Simulation summary

r2SCAN run on alpha-Al2O3 (R-3c, #167), H_{i}-Si_{Al} complex, charge 0, C1 symmetry, atom: the defect's Si, with 1 H and 5 O as neighbours (remark: the structure may be metastable in r2SCAN) finished: Einstein wavenumber ν̃_E in the stiffest direction with the remaining atoms held fixed = 713 cm⁻¹, single-atom vibrational frequency along the axis of intermediate stiffness with all other atoms frozen = 424 cm⁻¹, lowest principal Einstein frequency of the atom with the rest of the lattice held fixed = 405 cm⁻¹
r2SCAN run on beta-Si3N4 (P63/m), C on Si's site next to C on Si's site, charge -2, Cs symmetry, atom: the other of the defect's two C, with 3 N and 1 C as neighbours (remark: further local modes may be missing) finished: Einstein wavenumber ν̃_E in the stiffest direction with the remaining atoms held fixed = 991 cm⁻¹, single-atom vibrational frequency along the axis of intermediate stiffness with all other atoms frozen = 863 cm⁻¹, lowest principal Einstein frequency of the atom with the rest of the lattice held fixed = 786 cm⁻¹
r2SCAN run on C (Fd-3m), As on C's site next to interstitial H, charge 0, C3v symmetry, atom: the defect's H, with 1 As and 3 C as neighbours finished: Einstein wavenumber ν̃_E in the stiffest direction with the remaining atoms held fixed = 2798 cm⁻¹, single-atom vibrational frequency along the axis of intermediate stiffness with all other atoms frozen = 1841 cm⁻¹, lowest principal Einstein frequency of the atom with the rest of the lattice held fixed = 1830 cm⁻¹
r2SCAN run on c-In2O3, point defect N_{i}, charge +3, C2 symmetry, atom: the defect's N, with 2 O as neighbours finished: Einstein wavenumber ν̃_E in the stiffest direction with the remaining atoms held fixed = 986 cm⁻¹, single-atom vibrational frequency along the axis of intermediate stiffness with all other atoms frozen = 968 cm⁻¹, lowest principal Einstein frequency of the atom with the rest of the lattice held fixed = 414 cm⁻¹
r2SCAN run on monoclinic Ga2O3, point defect O_{i}, charge 0, at a 3-fold site of O, C1 symmetry, atom: the defect's O, with 1 O and 1 Ga as neighbours finished: Einstein wavenumber ν̃_E in the stiffest direction with the remaining atoms held fixed = 767 cm⁻¹, single-atom vibrational frequency along the axis of intermediate stiffness with all other atoms frozen = 462 cm⁻¹, lowest principal Einstein frequency of the atom with the rest of the lattice held fixed = 213 cm⁻¹
r2SCAN run on zinc-blende GaAs (F-43m, #216), H_{i}-H_{i} complex, charge 0, Cs but nearly D2d symmetry, atom: the other of the defect's two H, with 1 H as neighbours finished: Einstein wavenumber ν̃_E in the stiffest direction with the remaining atoms held fixed = 2950 cm⁻¹, single-atom vibrational frequency along the axis of intermediate stiffness with all other atoms frozen = 632 cm⁻¹, lowest principal Einstein frequency of the atom with the rest of the lattice held fixed = 377 cm⁻¹
HSE06 at r2SCAN's lattice run on 4H-SiC, V_{C}-F_{C} complex, 4H polytype, charge +1, Cs symmetry, atom: the defect's F, with 1 Si as neighbours finished: Einstein wavenumber ν̃_E in the stiffest direction with the remaining atoms held fixed = 589 cm⁻¹
RPBE at r2SCAN's lattice run on α-quartz SiO2 (P3_221, #154), point defect F_{O}, charge -1, C1 symmetry, atom: the defect's F, with 1 Si as neighbours finished: Einstein wavenumber ν̃_E in the stiffest direction with the remaining atoms held fixed = 514 cm⁻¹
r2SCAN run on wurtzite ZnO (P63mc), interstitial H next to interstitial H, charge 0, C3v symmetry, atom: one of the defect's two H, with 1 H as neighbours finished: Einstein wavenumber ν̃_E in the stiffest direction with the remaining atoms held fixed = 3052 cm⁻¹, single-atom vibrational frequency along the axis of intermediate stiffness with all other atoms frozen = 858 cm⁻¹, lowest principal Einstein frequency of the atom with the rest of the lattice held fixed = 845 cm⁻¹
r2SCAN run on zircon-type HfSiO4, H_{i}-V_{Hf} complex, charge -3, C1 symmetry, atom: the defect's H, with 1 O as neighbours finished: Einstein wavenumber ν̃_E in the stiffest direction with the remaining atoms held fixed = 3467 cm⁻¹, single-atom vibrational frequency along the axis of intermediate stiffness with all other atoms frozen = 871 cm⁻¹, lowest principal Einstein frequency of the atom with the rest of the lattice held fixed = 422 cm⁻¹
r2SCAN run on m-HfO2, H_{i}-Zr_{Hf} complex, charge +1, C1 symmetry, atom: the defect's H, with 1 O and 1 Hf as neighbours finished: Einstein wavenumber ν̃_E in the stiffest direction with the remaining atoms held fixed = 3390 cm⁻¹, single-atom vibrational frequency along the axis of intermediate stiffness with all other atoms frozen = 917 cm⁻¹, lowest principal Einstein frequency of the atom with the rest of the lattice held fixed = 739 cm⁻¹
r2SCAN run on hexagonal GaN, H_{i}-Al_{Ga} complex, charge -1, Cs symmetry, atom: the defect's H, with 1 Al and 2 Ga as neighbours finished: Einstein wavenumber ν̃_E in the stiffest direction with the remaining atoms held fixed = 1535 cm⁻¹, single-atom vibrational frequency along the axis of intermediate stiffness with all other atoms frozen = 1461 cm⁻¹, lowest principal Einstein frequency of the atom with the rest of the lattice held fixed = 1258 cm⁻¹
r2SCAN run on diamond cubic Si (Fd-3m), interstitial F, charge -1, Td symmetry, atom: the defect's F, with 10 Si as neighbours (remark: may depend on the cell's size and k-points) finished: Einstein wavenumber ν̃_E in the stiffest direction with the remaining atoms held fixed = 184 cm⁻¹, single-atom vibrational frequency along the axis of intermediate stiffness with all other atoms frozen = 182 cm⁻¹, lowest principal Einstein frequency of the atom with the rest of the lattice held fixed = 172 cm⁻¹
r2SCAN run on m-ZrO2, H_{i}-C_{O} complex, charge -1, at a 4-fold site of O, C1 symmetry, atom: the defect's C, with 1 H, 4 Zr and 2 O as neighbours (remark: the structure may be metastable in r2SCAN) finished: Einstein wavenumber ν̃_E in the stiffest direction with the remaining atoms held fixed = 996 cm⁻¹, single-atom vibrational frequency along the axis of intermediate stiffness with all other atoms frozen = 680 cm⁻¹, lowest principal Einstein frequency of the atom with the rest of the lattice held fixed = 565 cm⁻¹
PBEsol at r2SCAN's lattice run on ordered Hf0.5Zr0.5O2 (Pc, #7), point defect N_{O}, polar orthorhombic phase, Hf and Zr in alternate (001) planes, charge -1, at a 4-fold site of O, C1 symmetry, atom: the defect's N, with 2 Hf, 2 Zr and 3 O as neighbours finished: Einstein wavenumber ν̃_E in the stiffest direction with the remaining atoms held fixed = 661 cm⁻¹
r2SCAN run on diamond-cubic Ge (Fd-3m, #227), point defect N_{Ge}, at the measured lattice, charge 0, Td symmetry, atom: the defect's N, with 4 Ge as neighbours (remark: the cell may be too small; may depend on the cell's size and k-points) finished: Einstein wavenumber ν̃_E in the stiffest direction with the remaining atoms held fixed = 342 cm⁻¹, single-atom vibrational frequency along the axis of intermediate stiffness with all other atoms frozen = 341 cm⁻¹, lowest principal Einstein frequency of the atom with the rest of the lattice held fixed = 340 cm⁻¹
r2SCAN run on wurtzite AlN (P6_3mc, #186), V_{Al}-O_{N} complex, charge -2, Cs symmetry, atom: the defect's O, with 3 Al as neighbours finished: Einstein wavenumber ν̃_E in the stiffest direction with the remaining atoms held fixed = 627 cm⁻¹, single-atom vibrational frequency along the axis of intermediate stiffness with all other atoms frozen = 592 cm⁻¹, lowest principal Einstein frequency of the atom with the rest of the lattice held fixed = 374 cm⁻¹
r2SCAN run on zinc-blende InP (F-43m, #216), V_{In}-Si_{In} complex, charge -2, Cs symmetry, atom: the defect's Si, with 4 P as neighbours (remark: further local modes may be missing) finished: Einstein wavenumber ν̃_E in the stiffest direction with the remaining atoms held fixed = 364 cm⁻¹, single-atom vibrational frequency along the axis of intermediate stiffness with all other atoms frozen = 324 cm⁻¹, lowest principal Einstein frequency of the atom with the rest of the lattice held fixed = 321 cm⁻¹